Within transition-state theory on ωB97M-V//r2SCAN+rVV10, the ligand transfer F* + SiCl4 → Cl* + SiFCl3, which hands Cl to a top Si atom (originally bonded to 3 O and 1 F) on amorphous SiO2 (4.1 F nm⁻²) (periodic surface cell, 1.45 nm² in area) (remark: r2SCAN+rVV10 missed its lab check on barriers; one patch of a glass that a learned potential made) is found to have a log10 of the rate of passing over the activation barrier in s⁻¹ per available site, gas reactant at 1 Torr, 150 °C of -18.8, a log10 of the rate of passing over the activation barrier in s⁻¹ per available site, gas reactant at 1 Torr, 250 °C of -15.0, a log10 of the rate of passing over the activation barrier in s⁻¹ per available site, gas reactant at 1 Torr, 350 °C of -12.4, a log10 k (k in s⁻¹) at 150 °C, starting from the adsorbed state of -13.9, a log10 k (k in s⁻¹) at 250 °C, starting from the adsorbed state of -9.0 and a log10 k (k in s⁻¹) at 350 °C, starting from the adsorbed state of -5.7.
The reaction Ge2H6(g) + H* → GeH3* + GeH4(g) (exchange with a surface group; the molecule's Ge atom gives one of its own H atoms to the leaving group, and takes the surface's) at a surface Ge atom next to Si on Si(001) surface with a 2×1 surface unit cell and H termination (slab model with a 2.36 nm² lateral cell) was studied in transition-state theory on ωB97M-V//r2SCAN+rVV10 with a CCSD(T) cluster correction (remark: not checked against measurements), where its log10 of the gas-surface reaction rate in s⁻¹ per free site at a reactant gas pressure of 1 Torr and 400 °C equals -7.1, its log10 of the gas-surface reaction rate in s⁻¹ per free site at a reactant gas pressure of 1 Torr and 600 °C equals -4.7, its log10 of the gas-surface reaction rate in s⁻¹ per free site at a reactant gas pressure of 1 Torr and 800 °C equals -3.1, its log10 of the gas-surface reaction rate in s⁻¹ per free site at a reactant gas pressure of 1 Torr and 1000 °C equals -2.0, its log10 k (s⁻¹) for barrier crossing from the adsorbed state, 400 °C equals 0.5 and its log10 k (s⁻¹) for barrier crossing from the adsorbed state, 600 °C equals 3.6.
The reaction GeCl4(g) → GeCl3* + Cl* (dissociative adsorption) at two top atoms that surface each other across a trough (bare Si and bare Si) on hydrogen-passivated silicon (110) surface outside the reaction site (slab model with a 1.25 nm² lateral cell) was studied in transition-state theory on HSE06-D3(BJ)//r2SCAN+rVV10 (remark: r2SCAN+rVV10 missed its lab check on barriers), where its log10 of the gas-surface reaction rate in s⁻¹ per free site at a reactant gas pressure of 1 Torr and 600 °C equals 4.3, its log10 of the gas-surface reaction rate in s⁻¹ per free site at a reactant gas pressure of 1 Torr and 800 °C equals 4.0, its log10 of the gas-surface reaction rate in s⁻¹ per free site at a reactant gas pressure of 1 Torr and 1000 °C equals 3.9, its log10 k (s⁻¹) for barrier crossing from the adsorbed state, 400 °C equals 12.2, its log10 k (s⁻¹) for barrier crossing from the adsorbed state, 600 °C equals 12.4 and its log10 k (s⁻¹) for barrier crossing from the adsorbed state, 800 °C equals 12.4.
The reaction SiH3CH3(g) → SiH2CH3* + H* (dissociative adsorption) at neighbouring atoms of two dimers in one row (bare Ge and bare Ge) on adsorbate-free Ge(001)-(2×1) (slab model with a 2.56 nm² lateral cell) was studied in transition-state theory on RPBE//r2SCAN+rVV10 (remark: r2SCAN+rVV10 missed its lab check on barriers), where its log10 of the gas-surface reaction rate in s⁻¹ per free site at a reactant gas pressure of 1 Torr and 300 °C equals -5.0, its log10 of the gas-surface reaction rate in s⁻¹ per free site at a reactant gas pressure of 1 Torr and 400 °C equals -3.9 and its log10 of the gas-surface reaction rate in s⁻¹ per free site at a reactant gas pressure of 1 Torr and 500 °C equals -3.1.
The reaction NH3(g) + C2H5* → NH2* + C2H6(g) (exchange with a surface group; the molecule's H atom bonds to the surface group's C atom, and the rest of the molecule stays on the surface) at a surface Ga atom on otherwise clean GaN(11-20) (a neighbouring N bears H, 1.14 nm² cell) was studied in transition-state theory on ωB97M-V//r2SCAN+rVV10 (remark: not checked against measurements), where its log10 of the gas-surface reaction rate in s⁻¹ per free site at a reactant gas pressure of 1 Torr and 700 °C equals -0.8, its log10 of the gas-surface reaction rate in s⁻¹ per free site at a reactant gas pressure of 1 Torr and 900 °C equals -0.2, its log10 of the gas-surface reaction rate in s⁻¹ per free site at a reactant gas pressure of 1 Torr and 1100 °C equals 0.2, its log10 k (s⁻¹) for barrier crossing from the adsorbed state, 700 °C equals 3.0, its log10 k (s⁻¹) for barrier crossing from the adsorbed state, 900 °C equals 4.6 and its log10 k (s⁻¹) for barrier crossing from the adsorbed state, 1100 °C equals 5.8.
Within transition-state theory on rev-vdW-DF2//r2SCAN+rVV10, the reaction N-H* + SiH2I2 → N-SiHI2* + H2 (first ligand exchange) on β-Si3N4(0001) slab with 6.0 NH2 and 6.0 NH surface sites per nm² (simulation box cross-sectional area: 1.50 nm2) (remark: r2SCAN+rVV10 missed its lab check on barriers) is found to have a log10 of the pseudo-first-order rate constant (s⁻¹) for reaction of a free site with the gas at 1 Torr and 100 °C of -10.0, a log10 of the pseudo-first-order rate constant (s⁻¹) for reaction of a free site with the gas at 1 Torr and 200 °C of -7.9, a log10 of the pseudo-first-order rate constant (s⁻¹) for reaction of a free site with the gas at 1 Torr and 300 °C of -6.5, a log10 of the pseudo-first-order rate constant (s⁻¹) for reaction of a free site with the gas at 1 Torr and 400 °C of -5.6, a log10 k for the surface reaction of the adsorbed reactant (k in s⁻¹, 100 °C) of -3.7 and a log10 k for the surface reaction of the adsorbed reactant (k in s⁻¹, 200 °C) of -0.2.
Within transition-state theory on r2SCAN+rVV10, the reaction PH3(g) → PH2* + H* (dissociative adsorption; PH2 goes to the Si atom and H to the C atom) at two bonded surface atoms (bare Si and bare C) on otherwise H-covered 4H-SiC(11-20) (1.07 nm² cell) (remark: this method missed its lab check on barriers) is found to have a log10 of the gas-surface reaction rate in s⁻¹ per free site at a reactant gas pressure of 1 Torr and 1100 °C of 3.8, a log10 of the gas-surface reaction rate in s⁻¹ per free site at a reactant gas pressure of 1 Torr and 1350 °C of 3.8, a log10 of the gas-surface reaction rate in s⁻¹ per free site at a reactant gas pressure of 1 Torr and 1600 °C of 3.8, a log10 k (s⁻¹) for barrier crossing from the adsorbed state, 1100 °C of 11.3, a log10 k (s⁻¹) for barrier crossing from the adsorbed state, 1350 °C of 11.6 and a log10 k (s⁻¹) for barrier crossing from the adsorbed state, 1600 °C of 11.9.
The reaction O-Hf(NMe2)3* + H2O → O-Hf(NMe2)2(OH)* + HNMe2 (co-reactant's ligand exchange; following O-H* + Hf(NMe2)4 → O-Hf(NMe2)3* + HNMe2; the grafted Hf is bonded to two O of the surface) on hydroxylated monoclinic HfO2(-111), with 2.3 terminal OH and 2.3 bridging OH per nm² (1.31 nm² cell) was studied in transition-state theory on rev-vdW-DF2//r2SCAN+rVV10 (remark: r2SCAN+rVV10 missed its lab check on barriers; the barrier may be largely the molecule's release from another site), where its log10 of the gas-surface reaction rate in s⁻¹ per free site at a reactant gas pressure of 1 Torr and 300 °C equals 0.3, its log10 of the gas-surface reaction rate in s⁻¹ per free site at a reactant gas pressure of 1 Torr and 400 °C equals 0.5, its log10 k (s⁻¹) for barrier crossing from the adsorbed state, 100 °C equals -4.3, its log10 k (s⁻¹) for barrier crossing from the adsorbed state, 200 °C equals -0.6, its log10 k (s⁻¹) for barrier crossing from the adsorbed state, 300 °C equals 1.8 and its log10 k (s⁻¹) for barrier crossing from the adsorbed state, 400 °C equals 3.4.